Simulation summary

Compound & Space group & Theory & Volume [Å³/atom] \\
\hline
TaW3Mo4 & P2/m & PET-OMat-S (machine-learned potential) & 16.2 \\